Calculated properties

An O atom (of a hydroxyl; neighbours Zn at 2.01 Å (which has 4 O), In at 2.28 Å (6 O), In at 2.30 Å (5 O); H at 0.987 Å; 0.99 Å from the defect) at interstitial H (charge +1; as a hydroxyl; nearest metals Zn at 2.4 Å, In at 2.6 Å, In at 2.7 Å, Zn at 2.9 Å and Zn at 3.0 Å) in a-InGaZnO₄ obtained at a quenching rate of 3 K ps⁻¹ was studied in r²SCAN (remark: such values missed their lab check; a learned potential made the glass), where its ¹⁷O quadrupole coupling C_Q (eQV_zz/h) equals -5.00 MHz and its EFG tensor asymmetry equals 0.29.